DFT results

At the r2SCAN level, Gd<sub>3</sub>ScO<sub>6</sub> in No. 36 (at 300 K) shows a lattice thermal conductivity κ<sub>L</sub> of an individual 100 nm crystallite along the a axis of 2.3 W/(m K), a κ<sub>L</sub> along b in a single 100 nm grain of 2.1 W/(m K) and a lattice thermal conductivity along the c axis within a single 100 nm grain of 3.1 W/(m K).
At the r2SCAN+rVV10 level, CsMgSb in No. 129 (at 300 K) shows a lattice thermal conductivity κ<sub>L</sub> of an individual 100 nm crystallite along the a axis of 2.1 W/(m K), a κ<sub>L</sub> along b in a single 100 nm grain of 2.1 W/(m K) and a lattice thermal conductivity along the c axis within a single 100 nm grain of 0.69 W/(m K).
According to r2SCAN, Cu<sub>2</sub>MgF<sub>6</sub> in No. 58 (at 300 K) has a lattice thermal conductivity κ<sub>L</sub> of an individual 100 nm crystallite along the a axis of 2.6 W/(m K), a κ<sub>L</sub> along b in a single 100 nm grain of 3.1 W/(m K) and a lattice thermal conductivity along the c axis within a single 100 nm grain of 4.8 W/(m K).
According to r2SCAN+rVV10, ordered W<sub>0.5</sub>Mo<sub>0.5</sub>TeSe in No. 156 (at 600 K) has a lattice thermal conductivity κ<sub>L</sub> of an individual 100 nm crystallite along the a axis of 9.5 W/(m K), a κ<sub>L</sub> along b in a single 100 nm grain of 9.5 W/(m K) and a lattice thermal conductivity along the c axis within a single 100 nm grain of 0.31 W/(m K).